First-principles data

## a free-standing (001) film of 6 cation layers cut from polar orthorhombic (Pca21) Hf0.5Zr0.5O2, polar axis c, Hf and Zr in alternate planes, 1×2 cell, with 2 × (OH⁻ added on the positive face and H⁺ added on the negative face), doped with 2 Nd for Hf and 1 O vacancy per 53 Å² cell, dopants in the outermost cation layer at the polarization's positive face
r2SCAN on r2SCAN+rVV10 geometries results
remark: not checked against measurements; includes a lasting rearrangement of the host; sensitive to the arrangement of H
ΔE_vac(doped) − ΔE_vac(undoped) with ΔE_vac taken as positive minus negative polar face: -0.35 eV

## amorphous GaZnO_x (Ga/Zn = 1/5), Zn atom (bonded to 4 O; 3.77 Å from the defect) at an O vacancy holding two H (charge 0; as two H on metals; the missing O was bonded to 4 Zn; nearest metals Zn at 1.6 Å, Zn at 2.1 Å, Zn at 2.1 Å, Zn at 2.7 Å and Zn at 3.5 Å)
DFT (r2SCAN) results
remark: such values missed their lab check; a learned potential made the glass; includes a lasting rearrangement of the glass; the sign means little, as η is near 1
zinc-67 quadrupolar coupling C_Q: -17.8 MHz
asymmetry η_Q of the quadrupole coupling tensor: 1

## pre-reaction complex of the gas-phase insertion NbCl₅ + SiHCl → Nb(SiHCl₂)Cl₄, in the singlet electronic state
ωB97X-D3(BJ) results
ΔS with respect to the free reactants at 298 K and 1 bar: -161.6 J/(mol K)
Nb–H bond length (additional bond between the reactants): 1.88 angstrom
Nb–H Mayer BO (additional inter-reactant bond): 0.50
sum of Hirshfeld atomic charges Σq over the fragment from reactant 1: 0.06 e

## gas-phase oxidative addition TaHCp2 + CH4 → TaH2(CH3)Cp2
transition-state theory with Eckart tunneling on ωB97M-V//ωB97X-D3(BJ) results
remark: this method missed its lab check on rates; needs a change of spin, so may be far slower; may be far slower at low pressure; strong spin-orbit coupling is left out
common logarithm of the limiting high-pressure second-order rate constant in cm³/(molecule·s) at 100 °C via the singlet pathway: -19.1
common logarithm of the limiting high-pressure second-order rate constant in cm³/(molecule·s) at 200 °C via the singlet pathway: -18.0
common logarithm of the limiting high-pressure second-order rate constant in cm³/(molecule·s) at 300 °C via the singlet pathway: -17.2
common logarithm of the limiting high-pressure second-order rate constant in cm³/(molecule·s) at 400 °C via the singlet pathway: -16.7

## decomposition HCOOH* → HCO* + OH* at 1.9 (EtCp) nm⁻² precoverage on Rh(111), slab area 1.57 × 10⁻¹⁴ cm² per cell
r2SCAN+rVV10//rev-vdW-DF2 results
remark: the same calculation in rev-vdW-DF2 missed its lab check on clean surfaces' barriers; the slab's lower magnetic state isn't used
intrinsic activation energy of the surface step, from the adsorbed reactant: 0.36 eV
activation energy of the reverse reaction from the separately adsorbed products: 0.73 eV

## AlNTi₂ (P6₃/mmc, hexagonal), C at a vacancy trap on the N sublattice
RPBE on rescaled r2SCAN geometries results
remark: not checked against measurements; the lowest interstitial has a host atom off its site, which may take a high barrier to reach; in the undisturbed crystal it would dissolve less, bind to vacancies more strongly and perhaps move faster
common logarithm of the vacancy content per matrix atom that puts half of the C in C–vacancy complexes at 100 °C: -45.4
common logarithm of the vacancy content per matrix atom that puts half of the C in C–vacancy complexes at 400 °C: -25.1
common logarithm of the vacancy content per matrix atom that puts half of the C in C–vacancy complexes at 800 °C: -15.7

## hexagonal La2O3 (P-3m1), Bi on La's site, charge +1, spin 1/2, about C3v symmetry, nucleus: La with 7 O at 2.37 to 2.77 Å, 4.67 Å from the atom with the most spin, mean of 3 alike
hybrid DFT (HSE06) results
remark: this charge is never the stable one; the isotropic part lacks core polarization
A_iso(¹³⁹La): 11.0 MHz
b(¹³⁹La) (A∥ = a_iso + 2b): 0.46 MHz

## Ni(CH2CHCH2)Cp adsorbed on Ni/Si-terminated NiSi(111) precovered with 2.6 N(CH3)2 per nm², slab area 1.16 × 10⁻¹⁴ cm² per cell
rev-vdW-DF2 results
remark: this method missed its lab check on clean surfaces
E_f relative to CpNi(allyl)(g): -1.27 eV